{"compound": "diamond-cubic Ge", "space_group": "Fd-3m", "system": "S on Ge's site next to interstitial F", "method": "HSE06 hybrid DFT", "remark": "a level of S_Ge–F_i(0) may be missing", "metastable (0/-1) acceptor level above the valence band [eV]": 0.44, "metastable (0/-1) acceptor level below the conduction band [eV]": 0.30}